Simulation summary

orthorhombic Hf₂ZnB₂ [No. 65] was studied in DFT (r2SCAN), where its mean Bader basin volume (Hf) equals 13.2 Å³, its mean Bader basin volume (Zn) equals 17.5 Å³ and its mean Bader basin volume (B) equals 10.6 Å³.

Within DFT (r2SCAN), tetragonal Ca₂Rh₃PtGe₄ [No. 115] is found to have a mean Bader basin volume (Ca) of 13.3 Å³, a mean Bader basin volume (Rh) of 21.0 Å³, a mean Bader basin volume (Pt) of 22.6 Å³ and a mean Bader basin volume (Ge) of 16.8 Å³.